Calculated properties

formula & space group & theory & net spin moment [μB/atom] \\
\hline
Ti2O3 & Immm & r2SCAN+U & 0.00 \\
IrPt & P4/nmm & revTPSS & 0.00 \\
H$_{5}$Mo$_{2}$N$_{8}$O$_{2}$Re$_{3}$ & Cm & r2SCAN+rVV10 & 0.00 \\
La2Ir & P42/mnm & r2SCAN & 0.00 \\